Computed values

a-InGaZnO4 at a low density of 5.24 g/cm³, H atom (neighbours Ga at 1.62 Å (which has 3 O), In at 2.29 Å (5 O); nearest O at 2.75 and 2.79 Å) at an O vacancy holding two H (charge +2; as one H on metal and a hydroxyl; the missing O was bonded to 2 In and 1 Ga; nearest metals Ga at 1.8 Å, In at 2.3 Å, In at 2.4 Å, Ga at 3.2 Å and In at 3.4 Å) / LAK on r²SCAN geometries (remark: such values missed their lab check, which had only other elements; a learned potential made the glass) / quadrupole coupling C_Q of ²H: 0.068 MHz / field-gradient asymmetry η: 0.06
amorphous In-Ga-Zn oxide (In:Ga:Zn = 1:1:4), H atom (neighbours Zn at 1.67 Å (which has 3 O), Zn at 1.74 Å (4 O); nearest O at 2.59 and 2.69 Å) at interstitial H (charge -1; as H on metal; nearest metals Zn at 1.7 Å, Zn at 1.7 Å, In at 2.8 Å, Ga at 3.0 Å and Zn at 3.4 Å) / HSE06 on r²SCAN geometries (remark: such values missed their lab check, which had only other elements; a learned potential made the glass; usually not the lowest form at this charge) / quadrupole coupling C_Q of ²H: 0.053 MHz / field-gradient asymmetry η: 0.42
amorphous In-Zn oxide (In:Zn = 2:1), H atom (neighbours In at 1.91 Å (which has 5 O), In at 2.09 Å (5 O); nearest O at 2.55 and 2.90 Å) at interstitial H (charge -1; as H on metal; nearest metals In at 1.9 Å, In at 2.1 Å, In at 3.6 Å, In at 3.7 Å and In at 3.8 Å) / HSE06 on r²SCAN geometries (remark: such values missed their lab check, which had only other elements; a learned potential made the glass; usually not the lowest form at this charge) / quadrupole coupling C_Q of ²H: 0.035 MHz / field-gradient asymmetry η: 0.60
amorphous In-Ga-Zn oxide (In:Ga:Zn = 1:3:2), H atom (neighbours Ga at 1.65 Å (which has 4 O), Zn at 2.05 Å (4 O); nearest O at 2.65 and 2.68 Å) at interstitial H (charge -1; as H on metal; nearest metals Ga at 1.6 Å, Zn at 2.0 Å, Ga at 2.6 Å, Ga at 2.9 Å and Ga at 3.0 Å) / LAK on r²SCAN geometries (remark: such values missed their lab check, which had only other elements; a learned potential made the glass; usually not the lowest form at this charge) / quadrupole coupling C_Q of ²H: 0.055 MHz / field-gradient asymmetry η: 0.15
amorphous mixed oxide of indium, gallium and zinc in the atomic proportions 3:1:2, H atom (neighbours Ga at 1.56 Å (which has 3 O), Zn at 2.13 Å (4 O); nearest O at 2.59 and 2.66 Å) at interstitial H (charge -1; as H on metal; nearest metals Ga at 1.6 Å, Zn at 2.1 Å, In at 3.1 Å, Zn at 3.2 Å and In at 3.3 Å) / r2SCAN meta-GGA (remark: such values missed their lab check, which had only other elements; a learned potential made the glass; usually not the lowest form at this charge; includes a lasting rearrangement of the glass) / quadrupole coupling C_Q of ²H: 0.072 MHz / field-gradient asymmetry η: 0.15
amorphous mixed oxide of indium, gallium and zinc in the atomic proportions 2:2:1, H atom (neighbours Ga at 1.57 Å (which has 3 O); nearest O at 2.74 and 2.78 Å) at interstitial H (charge -1; as H on metal; nearest metals Ga at 1.6 Å, Ga at 2.4 Å, Zn at 2.5 Å, Zn at 3.0 Å and In at 3.5 Å) / LAK on r²SCAN geometries (remark: such values missed their lab check, which had only other elements; a learned potential made the glass; usually not the lowest form at this charge; includes a lasting rearrangement of the glass) / quadrupole coupling C_Q of ²H: 0.077 MHz / field-gradient asymmetry η: 0.08
amorphous mixed oxide of indium, gallium and zinc in the atomic proportions 4:2:3, H atom (of a hydroxyl; nearest O at 0.978 and 1.82 Å; its O has Zn at 2.01 Å (which has 4 O), Zn at 2.05 Å (5 O), In at 2.25 Å (4 O)) at interstitial H (charge -1; as a hydroxyl; nearest metals Zn at 2.3 Å, Ga at 2.5 Å, Zn at 2.6 Å, In at 2.8 Å and Zn at 2.9 Å) / r2SCAN meta-GGA (remark: such values missed their lab check, which had only other elements; a learned potential made the glass; it may ionize in a larger cell; metals trap two of the electrons, and in HSE06 such forms are almost never as stable as charge +1; includes a lasting rearrangement of the glass) / quadrupole coupling C_Q of ²H: 0.254 MHz / field-gradient asymmetry η: 0.04
amorphous mixed oxide of indium, gallium and zinc in the atomic proportions 10:1:1, H atom (neighbours In at 1.89 Å (which has 5 O), In at 1.95 Å (4 O), In at 2.44 Å (5 O); nearest O at 2.43 and 2.54 Å) at interstitial H (charge -1; as H on metal; nearest metals In at 1.9 Å, In at 1.9 Å, In at 2.4 Å, Zn at 2.7 Å and In at 3.0 Å) / LAK on r²SCAN geometries (remark: such values missed their lab check, which had only other elements; a learned potential made the glass; usually not the lowest form at this charge) / quadrupole coupling C_Q of ²H: 0.063 MHz / field-gradient asymmetry η: 0.23
amorphous In-Ga-Zn oxide (In:Ga:Zn = 2:1:1), H atom (of a hydroxyl; nearest O at 0.985 and 1.73 Å; its O has Zn at 1.98 Å (which has 5 O), In at 2.06 Å (5 O)) at interstitial H (charge +1; as a hydroxyl; nearest metals Zn at 2.5 Å, In at 2.5 Å, In at 2.6 Å, Ga at 2.7 Å and In at 3.1 Å) / LAK on r²SCAN geometries (remark: such values missed their lab check, which had only other elements; a learned potential made the glass) / quadrupole coupling C_Q of ²H: 0.224 MHz / field-gradient asymmetry η: 0.10